| Formula | Symmetry | Case | Method | Work function Φ [eV] |
|---|---|---|---|---|
| FePd3 | #139 | (100) surface, 7.7-Å-thick slab | BLYP | 4.37 |